Q: What does r2SCAN+U give for Zn$_{2}$VO$_{4}$ in Imma, no. 74?
A: The formation energy is -2.02 eV per atom.

Q: What does r2SCAN+U+rVV10 give for the (101) surface plane of Cu$_{3}$O$_{2}$(O$_{2}$) in P-1, no. 2 (remark: may be polar)?
A: The E$_{surf}$ is 1.23 J m-2.